Simulation summary

## ZrCl$_4$ on fluorinated m-HfO$_2$($\bar{1}$11), surface F density 18.3 × 10¹⁴ cm⁻², molecularly adsorbed at 0.76 per nm²
r²SCAN+rVV10 results
remark: partly dissociated, with a bond stretched by over 18%; the surface is metastable, as it has a lower form
shortest bond from adsorbate Zr to surface F: 2.17 Å
shortest bond from adsorbate Cl to surface Hf: 2.53 Å
largest change in Zr-Cl bond length on adsorption: 0.516 Å